{"formula": "single zirconium adatom at the B-type step edge, with its triangular microfacet, on copper (111)", "xc": "transition-state theory on r²SCAN+rVV10", "remark": "this method missed its lab check on barriers; the adatom is metastable, as it's lower once it enters or rearranges the surface", "hopping rate per path for step descent at 25 °C [s⁻¹]": 2.4e-05, "hopping rate per path for step descent at 100 °C [s⁻¹]": 0.058, "hopping rate per path for step descent at 250 °C [s⁻¹]": 410, "hopping rate per path for step descent at 400 °C [s⁻¹]": 56000}